We ran TASK on a silicon vacancy close to the Si(111)/SiO2 interface (1.5 Å on the Si side of interface 2, site bonded to 4 Si atoms) (remark: one site in one model; one charge is only metastable; the defect moves or rebonds away from this site; the same calculation in HSE06 missed its lab check) and found that its Fermi energy relative to the Si VBM at which charge states +2 and +1 are equally stable is -0.44 eV.
When an O vacancy decorated with 2 H atoms in the interfacial region of Si4O5N2 on Si(001) (0.3 angstroms inside the Si4O5N2 (amorphous) from interface 1) is calculated with TASK (remark: one site in one model; one charge is only metastable; its depth differs with its charge; the same calculation in HSE06 missed its lab check), the Fermi energy relative to the Si VBM at which charge states +1 and 0 are equally stable is -1.47 eV.
We ran HISS on H interstitial close to the Si(001)/HfSiO4 interface (6.8 Å into the amorphous HfSiO4 from interface 1, the upper (001) face of Si against HfSiO4, bonded to 1 O at charge +1, bonded to 1 Hf at charge -1) (remark: one site in one model; the same calculation in HSE06 missed its lab check) and found that its Fermi energy relative to the Si VBM at which charge states +1 and -1 are equally stable is 1.08 eV.
When near-interfacial V_N (H added) in Si3N4/Si(001) (2.1 angstroms inside the Si3N4 (amorphous) from interface 1) is calculated with HSE06 (remark: one site in one model; one charge is only metastable; the passivant doesn't stay bonded at the defect; the defect moves or rebonds away from this site; this method missed its lab check), the Fermi energy relative to the Si VBM at which charge states +2 and +1 are equally stable is 1.20 eV.
We ran TASK on a substitutional O at the N dangling-bond site (two Si back-bonds) close to the interface of Si2N2O and Si(001) (0.4 angstroms inside the Si2N2O (amorphous) from interface 1) (remark: one site in one model; one charge is only metastable; the same calculation in HSE06 missed its lab check) and found that its Fermi energy relative to the Si VBM at which charge states +2 and 0 are equally stable is -0.75 eV and its Fermi energy relative to the Si VBM at which charge states +1 and 0 are equally stable is -1.82 eV.